Relaxed structures from a DFT study of the ligand transfer F* + Si(CH3)3(NMe2) → NMe2* + SiF(CH3)3, which hands NMe2 to a top Al atom (originally bonded to 6 F) on α-AlF3(01-12) at its sixfold site

They can include metastable forms and reference structures, such as a clean host or a free molecule. Learned potentials proposed many of the starting structures, and made any amorphous part.

A slab (Al48C5F144H15NSi), relaxed in r2SCAN+rVV10 with the first 56 atoms held:
214
Lattice="13.872 0 0 0.5614 13.8607 0 0 0 27.5" pbc="T T F"
F 6.68 0.451 6
F 13.616 0.451 6.001
F 3.353 3.916 6
F 10.285 3.914 6.001
F 6.958 7.379 6.001
F 13.898 7.383 6
F 3.633 10.847 6
F 10.57 10.849 6
F 1.965 0.369 7.363
F 8.901 0.369 7.363
F 3.991 1.794 7.396
F 10.927 1.794 7.397
F 5.574 3.834 7.363
F 12.509 3.834 7.362
F 0.663 5.26 7.395
F 7.6 5.259 7.396
F 2.246 7.3 7.363
F 9.181 7.299 7.362
F 4.272 8.725 7.396
F 11.207 8.725 7.395
F 5.854 10.765 7.363
F 12.791 10.765 7.363
F 0.944 12.19 7.396
F 7.88 12.19 7.396
Al 0.153 0.141 7.579
Al 7.089 0.141 7.579
Al 3.762 3.606 7.579
Al 10.697 3.606 7.58
Al 0.434 7.072 7.579
Al 7.37 7.071 7.579
Al 4.042 10.536 7.579
Al 10.978 10.537 7.579
Al 3.605 0.18 7.966
Al 10.541 0.18 7.967
Al 0.277 3.646 7.966
Al 7.214 3.645 7.967
Al 3.886 7.111 7.966
Al 10.822 7.111 7.965
Al 0.559 10.576 7.966
Al 7.494 10.576 7.966
F 6.93 1.913 8.076
F 13.866 1.913 8.076
F 2.002 3.298 8.083
F 8.938 3.297 8.086
F 3.603 5.378 8.076
F 10.539 5.378 8.075
F 5.611 6.763 8.085
F 12.546 6.763 8.082
F 7.211 8.843 8.075
F 14.147 8.843 8.077
F 2.283 10.227 8.084
F 9.219 10.228 8.083
F 3.883 12.308 8.076
F 10.819 12.308 8.077
F 5.891 13.693 8.084
F 12.827 13.693 8.084
F 4.143 3.332 9.409
F 0.816 6.802 9.417
F 7.746 6.805 9.422
F 4.42 10.268 9.424
F 11.364 10.271 9.412
F 1.093 13.733 9.426
F 8.034 13.73 9.417
F 11.043 3.376 9.498
F 3.29 0.602 9.615
F 10.234 0.599 9.62
F 6.935 4.082 9.616
F 13.834 4.065 9.614
F 3.565 7.542 9.611
F 10.501 7.509 9.615
F 7.171 11.002 9.611
F 14.119 11.001 9.616
F 5.46 0.593 10.866
F 12.398 0.596 10.89
F 0.684 2.009 10.891
F 7.613 2.015 10.869
F 2.125 4.055 10.857
F 4.273 5.483 10.858
F 5.729 7.531 10.862
F 12.671 7.525 10.856
F 0.946 8.945 10.877
F 7.877 8.949 10.871
F 2.411 10.99 10.882
F 9.343 10.997 10.855
F 4.557 12.409 10.882
F 11.503 12.417 10.885
F 9.084 4.087 10.995
F 11.207 5.47 10.994
Al 0.276 0.275 11.142
Al 7.216 0.276 11.129
Al 3.88 3.741 11.117
Al 0.548 7.204 11.128
Al 7.48 7.209 11.136
Al 4.163 10.669 11.14
Al 11.096 10.677 11.121
Al 3.748 0.278 11.347
Al 0.414 3.741 11.347
Al 7.361 3.748 11.348
Al 10.825 3.737 11.31
Al 4.021 7.208 11.343
Al 10.952 7.211 11.342
Al 7.632 10.676 11.341
Al 10.682 0.285 11.361
Al 0.696 10.672 11.35
F 3.5 2.041 11.609
F 10.414 2.022 11.648
F 5.599 3.416 11.575
F 12.561 3.389 11.63
F 7.086 5.514 11.619
F 14.043 5.508 11.609
F 2.268 6.886 11.606
F 9.192 6.905 11.617
F 3.774 8.972 11.618
F 10.704 8.981 11.582
F 5.878 10.351 11.613
F 12.813 10.352 11.609
F 7.383 12.436 11.607
F 14.324 12.435 11.62
F 2.556 13.811 11.616
F 9.489 13.802 11.615
F 3.548 4.215 12.831
F 10.778 11.147 12.843
F 6.897 0.732 12.859
F 13.842 0.731 12.886
F 7.143 7.692 12.865
F 14.116 7.672 12.864
F 3.858 11.135 12.879
F 11.365 6.981 13.042
F 4.143 0.005 13.067
F 11.077 0.051 13.097
F 0.778 3.488 13.078
F 7.753 3.454 13.052
F 10.648 4.057 13.109
F 4.414 6.931 13.063
F 1.089 10.394 13.071
F 8.022 10.394 13.061
F 5.719 4.149 14.178
F 11.512 9.088 14.287
F 2.132 0.613 14.423
F 9.043 0.649 14.444
F 4.339 2.135 14.405
F 0.929 5.61 14.448
F 7.849 5.636 14.41
F 2.399 7.55 14.398
F 9.307 7.637 14.35
F 4.541 9.067 14.423
F 6.014 11.024 14.429
F 12.954 11.021 14.423
F 1.221 12.526 14.416
F 8.174 12.53 14.377
Al 0.381 0.398 14.528
Al 7.307 0.404 14.504
Al 4.017 3.872 14.459
Al 0.654 7.348 14.509
Al 7.574 7.371 14.506
Al 4.27 10.807 14.525
Al 11.205 10.796 14.477
F 11.157 2.121 14.727
F 12.708 4.098 14.673
Al 7.416 3.87 14.828
Al 11.079 7.392 14.828
Al 3.901 0.395 14.906
Al 10.803 0.36 14.947
Al 0.616 3.841 14.918
Al 4.157 7.31 14.905
Al 0.842 10.784 14.914
Al 7.789 10.794 14.9
F 2.406 3.491 14.984
Al 10.937 3.893 15.019
F 10.704 5.663 15.048
F 5.694 0.048 15.095
F 12.626 0.083 15.135
F 0.284 2.038 15.139
F 7.124 2.058 15.066
F 3.875 5.498 15.118
F 5.954 7.036 15.102
F 12.888 7.057 15.075
F 0.547 8.985 15.136
F 7.446 9.004 15.145
F 2.642 10.486 15.101
F 9.587 10.452 15.068
F 11.064 12.422 15.054
F 4.144 12.452 15.134
F 9.161 3.62 15.162
F 6.851 4.227 16.363
F 10.809 7.921 16.396
F 3.625 0.826 16.489
F 3.847 7.71 16.489
F 0.556 11.198 16.5
F 7.531 11.236 16.483
F 10.412 0.466 16.572
F 0.644 4.194 16.554
H 8.786 5.889 16.699
H 12.819 5.314 16.805
H 12.874 2.676 16.99
H 8.667 2.099 17.056
N 11.178 3.968 17.089
H 11.338 6.085 17.401
H 11.368 1.886 17.508
C 11.963 5.201 17.455
C 11.967 2.787 17.575
C 8.82 5.699 17.772
C 8.671 2.537 18.049
H 7.791 5.652 18.13
Si 9.678 4.091 18.182
H 9.324 6.542 18.245
H 7.638 2.757 18.325
H 12.348 5.091 18.469
H 12.276 2.952 18.608
H 9.062 1.78 18.731
C 10.237 4.225 19.959
H 10.804 5.129 20.181
H 10.802 3.36 20.308
H 9.323 4.266 20.559

A slab (Al48C5F144H15NSi), relaxed in r2SCAN+rVV10 with the first 56 atoms held:
214
Lattice="13.872 0 0 0.5614 13.8607 0 0 0 27.5" pbc="T T F"
F 6.68 0.451 6
F 13.616 0.451 6.001
F 3.353 3.916 6
F 10.285 3.914 6.001
F 6.958 7.379 6.001
F 13.898 7.383 6
F 3.633 10.847 6
F 10.57 10.849 6
F 1.965 0.369 7.363
F 8.901 0.369 7.363
F 3.991 1.794 7.396
F 10.927 1.794 7.397
F 5.574 3.834 7.363
F 12.509 3.834 7.362
F 0.663 5.26 7.395
F 7.6 5.259 7.396
F 2.246 7.3 7.363
F 9.181 7.299 7.362
F 4.272 8.725 7.396
F 11.207 8.725 7.395
F 5.854 10.765 7.363
F 12.791 10.765 7.363
F 0.944 12.19 7.396
F 7.88 12.19 7.396
Al 0.153 0.141 7.579
Al 7.089 0.141 7.579
Al 3.762 3.606 7.579
Al 10.697 3.606 7.58
Al 0.434 7.072 7.579
Al 7.37 7.071 7.579
Al 4.042 10.536 7.579
Al 10.978 10.537 7.579
Al 3.605 0.18 7.966
Al 10.541 0.18 7.967
Al 0.277 3.646 7.966
Al 7.214 3.645 7.967
Al 3.886 7.111 7.966
Al 10.822 7.111 7.965
Al 0.559 10.576 7.966
Al 7.494 10.576 7.966
F 6.93 1.913 8.076
F 13.866 1.913 8.076
F 2.002 3.298 8.083
F 8.938 3.297 8.086
F 3.603 5.378 8.076
F 10.539 5.378 8.075
F 5.611 6.763 8.085
F 12.546 6.763 8.082
F 7.211 8.843 8.075
F 14.147 8.843 8.077
F 2.283 10.227 8.084
F 9.219 10.228 8.083
F 3.883 12.308 8.076
F 10.819 12.308 8.077
F 5.891 13.693 8.084
F 12.827 13.693 8.084
F 4.137 3.341 9.425
F 11.081 3.34 9.419
F 0.811 6.806 9.424
F 7.749 6.795 9.416
F 4.418 10.268 9.419
F 11.351 10.272 9.434
F 1.1 13.734 9.418
F 8.01 13.753 9.461
F 3.314 0.606 9.62
F 10.228 0.606 9.611
F 6.897 4.052 9.618
F 13.836 4.073 9.614
F 3.57 7.533 9.615
F 10.512 7.537 9.615
F 7.181 11.006 9.609
F 14.118 10.999 9.615
F 5.465 0.601 10.949
F 12.401 0.603 10.858
F 0.669 2.02 10.878
F 7.603 2.007 10.937
F 2.128 4.068 10.88
F 9.064 4.06 10.864
F 4.273 5.482 10.886
F 11.215 5.485 10.875
F 5.734 7.524 10.876
F 12.676 7.531 10.884
F 0.954 8.947 10.887
F 7.88 8.937 10.851
F 2.407 10.994 10.875
F 9.351 10.988 10.899
F 4.557 12.411 10.885
F 11.504 12.406 10.883
Al 0.276 0.278 11.131
Al 3.88 3.741 11.142
Al 10.815 3.744 11.133
Al 0.554 7.209 11.141
Al 7.49 7.201 11.128
Al 4.159 10.672 11.133
Al 7.218 0.267 11.224
Al 11.102 10.672 11.165
Al 10.687 0.279 11.335
Al 0.415 3.748 11.349
Al 7.628 10.666 11.328
Al 3.748 0.281 11.361
Al 7.351 3.739 11.353
Al 4.022 7.21 11.351
Al 10.961 7.212 11.352
Al 0.695 10.677 11.351
F 3.486 2.046 11.62
F 10.435 2.044 11.606
F 5.594 3.427 11.619
F 12.533 3.426 11.613
F 7.101 5.506 11.602
F 14.037 5.511 11.617
F 2.269 6.886 11.615
F 9.207 6.884 11.608
F 3.769 8.973 11.612
F 10.71 8.97 11.623
F 5.872 10.34 11.595
F 12.823 10.342 11.613
F 7.381 12.414 11.626
F 14.319 12.442 11.612
F 2.551 13.817 11.603
F 9.512 13.797 11.615
F 13.853 0.745 12.868
F 3.569 4.207 12.881
F 10.501 4.232 12.861
F 7.185 7.66 12.863
F 14.125 7.672 12.883
F 3.842 11.133 12.869
F 10.834 11.122 12.913
F 11.125 0.005 13.038
F 6.969 0.673 12.978
F 7.998 10.333 13.033
F 4.098 0.004 13.083
F 0.806 3.479 13.07
F 7.752 3.501 13.067
F 4.401 6.939 13.074
F 11.351 6.944 13.075
F 1.077 10.41 13.075
F 11.241 2.166 14.311
F 8.155 12.476 14.341
F 9.105 0.659 14.361
F 4.266 2.148 14.44
F 5.723 4.125 14.424
F 12.667 4.127 14.413
F 0.943 5.613 14.424
F 7.898 5.6 14.409
F 9.336 7.571 14.43
F 4.548 9.068 14.415
F 11.497 9.076 14.442
F 5.993 11.024 14.387
F 1.236 12.54 14.419
Al 0.388 0.419 14.515
F 2.124 0.644 14.454
Al 3.984 3.883 14.528
Al 10.925 3.892 14.5
Al 0.654 7.35 14.532
Al 7.594 7.327 14.507
F 2.399 7.569 14.459
Al 4.252 10.805 14.514
F 12.949 11.059 14.461
Al 11.202 10.822 14.604
Al 7.374 0.364 14.722
Al 10.847 0.433 14.837
Al 7.753 10.757 14.826
Al 3.895 0.388 14.919
Al 0.553 3.866 14.91
Al 7.496 3.856 14.896
Al 4.172 7.322 14.918
Al 11.102 7.337 14.919
Al 0.835 10.797 14.916
F 9.533 10.461 15.024
F 5.659 0.053 15.075
F 12.634 0.085 15.078
F 0.239 2.066 15.119
F 7.158 2.095 15.084
F 9.312 3.537 15.092
F 2.352 3.559 15.101
F 3.843 5.528 15.141
F 10.788 5.532 15.127
F 5.968 6.989 15.078
F 12.902 7.019 15.11
F 0.518 8.997 15.136
F 7.435 8.967 15.104
F 2.632 10.468 15.091
F 4.123 12.44 15.14
F 11.042 12.516 15.102
F 10.64 0.959 16.418
F 7.478 11.117 16.444
F 3.623 0.788 16.515
F 0.255 4.265 16.497
F 7.234 4.277 16.489
F 3.929 7.745 16.509
F 10.812 7.735 16.512
F 0.589 11.208 16.513
H 8.264 12.952 16.478
H 8.62 0.728 16.645
H 11.322 10.746 16.774
C 7.876 0.025 17.016
H 6.947 0.493 17.34
H 12.699 12.62 17.46
H 9.735 10.495 17.575
C 10.739 10.879 17.742
N 10.751 12.239 18.17
H 11.278 10.209 18.422
C 12.108 12.724 18.377
Si 9.341 13.165 18.567
H 12.11 13.771 18.664
H 7.795 11.24 18.843
H 9.896 1.473 19.009
H 12.616 12.139 19.153
C 8.097 12.099 19.443
C 9.276 0.78 19.579
H 7.193 12.673 19.664
H 8.379 1.32 19.891
H 8.504 11.736 20.389
H 9.82 0.49 20.48

A slab (Al48C5F144H15NSi), relaxed in r2SCAN+rVV10 with the first 56 atoms held:
214
Lattice="13.872 0 0 0.5614 13.8607 0 0 0 27.5" pbc="T T F"
F 6.68 0.451 6
F 13.616 0.451 6.001
F 3.353 3.916 6
F 10.285 3.914 6.001
F 6.958 7.379 6.001
F 13.898 7.383 6
F 3.633 10.847 6
F 10.57 10.849 6
F 1.965 0.369 7.363
F 8.901 0.369 7.363
F 3.991 1.794 7.396
F 10.927 1.794 7.397
F 5.574 3.834 7.363
F 12.509 3.834 7.362
F 0.663 5.26 7.395
F 7.6 5.259 7.396
F 2.246 7.3 7.363
F 9.181 7.299 7.362
F 4.272 8.725 7.396
F 11.207 8.725 7.395
F 5.854 10.765 7.363
F 12.791 10.765 7.363
F 0.944 12.19 7.396
F 7.88 12.19 7.396
Al 0.153 0.141 7.579
Al 7.089 0.141 7.579
Al 3.762 3.606 7.579
Al 10.697 3.606 7.58
Al 0.434 7.072 7.579
Al 7.37 7.071 7.579
Al 4.042 10.536 7.579
Al 10.978 10.537 7.579
Al 3.605 0.18 7.966
Al 10.541 0.18 7.967
Al 0.277 3.646 7.966
Al 7.214 3.645 7.967
Al 3.886 7.111 7.966
Al 10.822 7.111 7.965
Al 0.559 10.576 7.966
Al 7.494 10.576 7.966
F 6.93 1.913 8.076
F 13.866 1.913 8.076
F 2.002 3.298 8.083
F 8.938 3.297 8.086
F 3.603 5.378 8.076
F 10.539 5.378 8.075
F 5.611 6.763 8.085
F 12.546 6.763 8.082
F 7.211 8.843 8.075
F 14.147 8.843 8.077
F 2.283 10.227 8.084
F 9.219 10.228 8.083
F 3.883 12.308 8.076
F 10.819 12.308 8.077
F 5.891 13.693 8.084
F 12.827 13.693 8.084
F 4.137 3.341 9.426
F 11.081 3.341 9.419
F 0.811 6.805 9.425
F 7.749 6.795 9.416
F 4.418 10.268 9.419
F 11.351 10.272 9.435
F 1.101 13.734 9.418
F 8.01 13.753 9.461
F 3.313 0.606 9.619
F 10.228 0.607 9.611
F 6.898 4.052 9.619
F 13.837 4.072 9.615
F 3.569 7.533 9.615
F 10.511 7.537 9.615
F 7.181 11.005 9.609
F 14.118 10.999 9.615
F 5.466 0.601 10.947
F 12.402 0.603 10.857
F 0.67 2.02 10.879
F 7.604 2.008 10.938
F 2.128 4.067 10.882
F 9.064 4.061 10.867
F 4.272 5.481 10.885
F 11.215 5.486 10.874
F 5.734 7.525 10.874
F 12.675 7.531 10.883
F 0.954 8.946 10.888
F 7.879 8.937 10.851
F 2.407 10.994 10.874
F 9.351 10.989 10.899
F 4.558 12.411 10.883
F 11.504 12.406 10.882
Al 0.276 0.278 11.13
Al 3.88 3.741 11.143
Al 10.815 3.745 11.132
Al 0.553 7.209 11.141
Al 7.489 7.202 11.127
Al 4.159 10.672 11.133
Al 7.218 0.268 11.223
Al 11.102 10.673 11.165
Al 10.687 0.279 11.334
Al 4.022 7.21 11.35
Al 7.628 10.666 11.328
Al 3.748 0.28 11.36
Al 0.415 3.748 11.351
Al 7.352 3.74 11.354
Al 10.961 7.213 11.351
Al 0.695 10.677 11.351
F 3.486 2.045 11.62
F 10.435 2.045 11.605
F 5.595 3.427 11.62
F 12.533 3.427 11.613
F 7.101 5.507 11.602
F 14.037 5.511 11.617
F 2.269 6.885 11.615
F 9.206 6.885 11.608
F 3.77 8.973 11.611
F 10.71 8.97 11.623
F 5.872 10.34 11.595
F 12.823 10.342 11.613
F 7.381 12.415 11.626
F 14.32 12.442 11.612
F 2.552 13.816 11.602
F 9.511 13.797 11.614
F 13.852 0.745 12.869
F 3.571 4.208 12.882
F 10.505 4.235 12.861
F 7.182 7.659 12.863
F 14.122 7.67 12.883
F 3.841 11.134 12.868
F 10.836 11.122 12.914
F 11.125 0.005 13.036
F 6.967 0.673 12.977
F 7.999 10.333 13.032
F 4.102 0.001 13.081
F 0.803 3.48 13.073
F 7.752 3.504 13.069
F 4.403 6.938 13.073
F 11.35 6.944 13.075
F 1.077 10.411 13.076
F 11.242 2.167 14.304
F 8.156 12.477 14.337
F 2.126 0.643 14.446
F 9.105 0.661 14.358
F 4.269 2.148 14.434
F 5.724 4.126 14.431
F 12.668 4.126 14.428
F 0.942 5.612 14.431
F 7.896 5.602 14.416
F 2.397 7.569 14.447
F 9.334 7.572 14.428
F 4.549 9.069 14.409
F 11.496 9.077 14.439
F 5.993 11.026 14.382
F 1.237 12.54 14.425
Al 0.389 0.418 14.514
Al 3.986 3.883 14.528
Al 10.926 3.893 14.501
Al 0.652 7.348 14.532
Al 7.591 7.329 14.508
Al 4.253 10.805 14.512
F 12.951 11.06 14.465
Al 11.203 10.823 14.606
Al 7.374 0.364 14.72
Al 10.848 0.436 14.832
Al 7.753 10.759 14.824
Al 3.896 0.389 14.916
Al 0.556 3.864 14.916
Al 7.497 3.856 14.901
Al 4.167 7.325 14.915
Al 11.099 7.339 14.917
Al 0.837 10.795 14.918
F 9.533 10.464 15.026
F 5.66 0.055 15.076
F 12.634 0.086 15.075
F 0.243 2.063 15.123
F 7.159 2.094 15.084
F 9.314 3.538 15.093
F 2.355 3.557 15.101
F 3.842 5.529 15.14
F 10.786 5.534 15.127
F 5.965 6.994 15.082
F 12.9 7.02 15.11
F 0.518 8.995 15.136
F 7.434 8.969 15.104
F 2.633 10.466 15.09
F 4.124 12.44 15.14
F 11.041 12.52 15.097
F 10.642 0.965 16.413
F 7.475 11.121 16.441
F 3.619 0.793 16.51
F 0.265 4.26 16.506
F 7.239 4.272 16.494
F 10.807 7.743 16.509
F 3.911 7.755 16.501
F 0.596 11.198 16.518
H 8.278 12.952 16.471
H 8.621 0.735 16.644
H 11.339 10.761 16.756
C 7.884 0.024 17.014
H 6.952 0.483 17.339
H 12.712 12.655 17.444
H 9.764 10.495 17.577
C 10.766 10.89 17.732
N 10.771 12.248 18.161
H 11.322 10.225 18.403
C 12.125 12.744 18.365
Si 9.355 13.165 18.561
H 12.118 13.788 18.662
H 7.811 11.237 18.825
H 9.893 1.48 19.011
H 12.642 12.156 19.133
C 8.119 12.086 19.435
C 9.28 0.779 19.579
H 7.219 12.657 19.674
H 8.378 1.31 19.893
H 8.537 11.709 20.371
H 9.826 0.491 20.479

A slab (Al48C2F143H6N), relaxed in r2SCAN+rVV10 with the first 56 atoms held:
200
Lattice="13.872 0 0 0.5614 13.8607 0 0 0 27.5" pbc="T T F"
F 6.68 0.451 6
F 13.616 0.451 6.001
F 3.353 3.916 6
F 10.285 3.914 6.001
F 6.958 7.379 6.001
F 13.898 7.383 6
F 3.633 10.847 6
F 10.57 10.849 6
F 1.965 0.369 7.363
F 8.901 0.369 7.363
F 3.991 1.794 7.396
F 10.927 1.794 7.397
F 5.574 3.834 7.363
F 12.509 3.834 7.362
F 0.663 5.26 7.395
F 7.6 5.259 7.396
F 2.246 7.3 7.363
F 9.181 7.299 7.362
F 4.272 8.725 7.396
F 11.207 8.725 7.395
F 5.854 10.765 7.363
F 12.791 10.765 7.363
F 0.944 12.19 7.396
F 7.88 12.19 7.396
Al 0.153 0.141 7.579
Al 7.089 0.141 7.579
Al 3.762 3.606 7.579
Al 10.697 3.606 7.58
Al 0.434 7.072 7.579
Al 7.37 7.071 7.579
Al 4.042 10.536 7.579
Al 10.978 10.537 7.579
Al 3.605 0.18 7.966
Al 10.541 0.18 7.967
Al 0.277 3.646 7.966
Al 7.214 3.645 7.967
Al 3.886 7.111 7.966
Al 10.822 7.111 7.965
Al 0.559 10.576 7.966
Al 7.494 10.576 7.966
F 6.93 1.913 8.076
F 13.866 1.913 8.076
F 2.002 3.298 8.083
F 8.938 3.297 8.086
F 3.603 5.378 8.076
F 10.539 5.378 8.075
F 5.611 6.763 8.085
F 12.546 6.763 8.082
F 7.211 8.843 8.075
F 14.147 8.843 8.077
F 2.283 10.227 8.084
F 9.219 10.228 8.083
F 3.883 12.308 8.076
F 10.819 12.308 8.077
F 5.891 13.693 8.084
F 12.827 13.693 8.084
F 4.137 3.338 9.42
F 11.066 3.35 9.439
F 0.81 6.803 9.425
F 7.748 6.807 9.423
F 4.423 10.268 9.423
F 11.356 10.268 9.425
F 1.094 13.727 9.418
F 8.025 13.734 9.422
F 3.303 0.603 9.617
F 10.24 0.595 9.62
F 6.904 4.079 9.611
F 13.841 4.071 9.614
F 3.572 7.534 9.615
F 10.514 7.527 9.619
F 7.183 11.002 9.615
F 14.119 10.997 9.616
F 5.465 0.604 10.894
F 12.397 0.584 10.901
F 0.682 2.01 10.86
F 7.601 2.018 10.871
F 2.13 4.062 10.875
F 9.068 4.067 10.914
F 4.273 5.481 10.883
F 11.213 5.479 10.905
F 5.735 7.532 10.877
F 12.674 7.523 10.887
F 0.948 8.939 10.884
F 7.884 8.949 10.875
F 2.414 10.988 10.874
F 9.348 10.995 10.884
F 4.566 12.409 10.883
F 11.497 12.404 10.885
Al 0.282 0.272 11.13
Al 7.215 0.278 11.141
Al 3.877 3.74 11.137
Al 0.552 7.199 11.144
Al 7.488 7.212 11.139
Al 4.165 10.67 11.14
Al 11.101 10.67 11.145
Al 10.823 3.737 11.177
Al 7.346 3.75 11.338
Al 0.701 10.669 11.349
Al 7.634 10.678 11.349
Al 3.752 0.277 11.353
Al 10.679 0.271 11.368
Al 0.42 3.735 11.351
Al 4.024 7.209 11.351
Al 10.959 7.206 11.361
F 3.492 2.039 11.617
F 10.427 2.032 11.617
F 5.59 3.422 11.595
F 12.549 3.399 11.604
F 7.093 5.516 11.607
F 14.043 5.5 11.62
F 2.271 6.884 11.614
F 9.203 6.892 11.617
F 3.775 8.972 11.617
F 10.712 8.973 11.617
F 5.88 10.349 11.612
F 12.82 10.347 11.613
F 7.379 12.44 11.615
F 14.332 12.433 11.617
F 2.564 13.805 11.603
F 9.484 13.807 11.601
F 6.954 0.745 12.89
F 13.881 0.755 12.853
F 3.567 4.201 12.876
F 10.574 4.189 12.916
F 7.178 7.69 12.874
F 14.119 7.658 12.885
F 3.853 11.136 12.877
F 10.797 11.133 12.887
F 7.684 3.47 13.05
F 4.158 0.005 13.072
F 0.82 3.462 13.071
F 4.414 6.934 13.071
F 11.345 6.953 13.084
F 1.104 10.382 13.064
F 8.024 10.396 13.065
F 11.553 13.823 13.091
F 11.17 2.091 14.311
F 2.154 0.642 14.397
F 4.282 2.143 14.421
F 5.704 4.121 14.425
F 12.684 4.057 14.423
F 0.935 5.595 14.45
F 7.839 5.623 14.381
F 2.395 7.558 14.417
F 9.329 7.559 14.441
F 4.546 9.069 14.41
F 6.009 11.025 14.414
F 12.961 11.023 14.386
F 1.3 12.516 14.376
F 8.16 12.54 14.371
Al 0.422 0.389 14.487
Al 7.32 0.414 14.548
Al 3.969 3.877 14.526
Al 0.653 7.336 14.535
Al 7.584 7.358 14.523
F 11.484 9.073 14.453
Al 4.267 10.806 14.524
Al 11.215 10.812 14.534
Al 10.939 3.828 14.61
F 9.063 0.618 14.654
Al 3.902 0.393 14.913
Al 0.55 3.833 14.922
Al 7.463 3.878 14.874
Al 4.157 7.325 14.912
Al 11.095 7.309 14.93
Al 0.85 10.788 14.894
Al 7.779 10.802 14.899
Al 10.872 0.393 14.984
F 9.234 3.568 14.963
F 13.228 13.856 14.96
F 5.695 0.075 15.113
F 0.253 2.016 15.133
F 7.15 2.073 15.114
F 2.352 3.534 15.104
F 3.836 5.525 15.131
F 10.8 5.514 15.138
F 5.958 7.034 15.104
F 12.901 7.021 15.113
F 0.536 8.99 15.136
F 7.466 9.004 15.134
F 2.646 10.473 15.112
F 9.576 10.502 15.091
F 4.143 12.453 15.129
F 11.118 12.439 15.208
F 3.599 0.806 16.495
H 11.211 3.088 16.532
F 0.27 4.216 16.516
F 7.235 4.275 16.476
F 3.866 7.741 16.495
F 10.807 7.724 16.515
F 0.533 11.247 16.464
F 7.495 11.249 16.476
N 10.907 0.933 16.733
H 9.544 2.532 16.923
C 10.586 2.266 17.09
H 12.655 13.164 17.365
C 11.913 0.349 17.618
H 12.882 0.874 17.573
H 10.834 2.496 18.128
H 11.577 0.378 18.659
